ordered In0.5Ga0.5P in P3m1, #156, P3m1 order with 50% unlike pairs; PET-MAD-S 1.6 (machine-learned potential); energy relative to the P3m1 order with 25% unlike pairs 0.725 meV/atom
ordered Sn0.5Si0.5C in P3m1, #156, P3m1 order with 38% unlike pairs; HSE06 (remark: doubtful: it includes the strain energy of another functional's geometry); energy relative to the P3m1 order with 25% unlike pairs -7.154 meV/atom
TaSiC2 in P3m1, #156, P3m1 order with 38% unlike pairs; r2SCAN (remark: doubtful: it includes the strain energy of another functional's geometry); energy relative to the P3m1 order with 25% unlike pairs 55.64 meV/atom
ordered CdS0.5Te0.5 in P3m1, #156, P3m1 order with 38% unlike pairs; PBEsol; energy relative to the P3m1 order with 25% unlike pairs 2.181 meV/atom
ordered InTe0.5Se0.25S0.25 in P3m1, #156, P3m1 order with 0% unlike pairs; PET-MAD-S 1.6+D3(BJ) (machine-learned potential); energy relative to the P3m1 order with 25% unlike pairs 4.432 meV/atom
ordered GaTe0.5Se0.25S0.25 in P3m1, #156, P3m1 order with 12% unlike pairs; PBE+D3(BJ); energy relative to the P3m1 order with 25% unlike pairs -0.130 meV/atom
ordered In0.5Ga0.5N in P3m1, #156, P3m1 order with 50% unlike pairs; LDA; energy relative to the P3m1 order with 25% unlike pairs -0.763 meV/atom
ordered In0.5Sc0.5N in P3m1, #156, P3m1 order with 38% unlike pairs; r2SCAN; energy relative to the P3m1 order with 25% unlike pairs 7.421 meV/atom